Computed values

Task: estimate the r2SCAN result for YTaC2 in R-3m.
Answer: density of states within about 0.2 eV of the Fermi level 0.148 states/eV per atom

Q: What does PBEsol give for a neutral Si-on-C antisite in SiC in P63/mmc (36-atom cell)?
A: The density of states within about 0.4 eV of the Fermi level is 0.119 states/eV per atom.

Q: What does MEAM (force field) give for a (111)-oriented L12-ordered PtFe3 surface (4.3 Å thick)?
A: The surface energy is 2.31 J/m².

Task: estimate the mBJ result for substitutional N on the O site (N_O) (3-fold site) in NaLiNb2O6 in R3 (with 16.7% nitrogen) (remark: doubtful).
Answer: computed widest gap near the Fermi level 1.578 eV

Task: estimate the PBEsol result for the (110) surface of LiH in Fm-3m (9.9 Å film) (remark: doubtful).
Answer: distance between the film's outermost nuclei 8.457 Å and shortest distance between two atoms 1.897 Å

Q: What does PBEsol give for CsHgF3 in P4/mmm (under -1.2% of biaxial strain in the (001) plane)?
A: The lattice constant a is 4.524 Å and the lattice constant c is 4.621 Å.

Q: What does LDA give for Ga4SbAs3 in P-43m?
A: The shear modulus (Hill average) is 40.20 GPa, the Young's modulus (Hill average) is 100.4 GPa, the elastic constant C11 is 105.1 GPa, the elastic constant C12 is 47.52 GPa, the elastic constant C44 is 50.30 GPa and the Poisson's ratio (Hill average) is 0.249.

Task: estimate the r2SCAN result for BaCa5 in C2/m.
Answer: density of states within about 0.2 eV of the Fermi level 1.170 states/eV per atom

Task: estimate the optB86b-vdW result for TaTiNb2O8 in Pmmm.
Answer: density of states within about 0.4 eV of the Fermi level 0.530 states/eV per atom, spin polarisation near the Fermi level 13.67 % and largest spin moment on one atom 0.351 μB

Q: What does PET-MAD-S 1.6 (machine-learned potential) give for BeZnO2 in I-42d?
A: The volume is 9.0 Å³ per atom.

Task: estimate the PW91 result for the (110) facet of zirconium titanate (ZrTiO4) in C2/m (10.9 Å thick) (remark: doubtful: it includes the strain energy of another functional's geometry).
Answer: surface energy 0.59 J/m²

Task: estimate the PBE result for the (100) surface of orthorhombic PtSi in Pnma (5.6 Å film) (remark: doubtful: it includes the strain energy of another functional's geometry).
Answer: surface energy 1.46 J/m²

Task: estimate the PBEsol result for a (001)-oriented clinopyroxene magnesium metagermanate surface (10.2 Å thick).
Answer: surface energy 1.12 J/m²

Q: What does PBE give for a neutral Cs-site vacancy (V_Cs) in vacancy-ordered double perovskite Cs2PdI6 (36-atom supercell, referenced to the pure elements) (remark: doubtful: it includes the strain energy of another functional's geometry)?
A: The formation energy is 3.74 eV.

Task: estimate the MACE-MPA-0 (machine-learned potential) result for the (11-20) surface of SrMgSeTe in R3m (4.3 Å film).
Answer: surface energy 0.36 J/m²

Task: estimate the PBE+D3(BJ) result for ReMo3S5Se3 in Pm.
Answer: formation energy -0.73 eV per atom